Computed values

- alpha-aluminum oxide (No. 167), C_Al–N_O center, charge +1, spin 1/2, about C1 symmetry, nucleus: O with 4 Al at 1.83 to 1.97 Å, 2.66 Å from the atom with the most spin: r²SCAN on HSE06 geometries (remark: this charge is never the stable one; in a test radical the isotropic part was over 25% off the all-electron value) isotropic ¹⁷O hyperfine constant A_iso -7.79 MHz, b(¹⁷O) in A∥ = a + 2b -5.81 MHz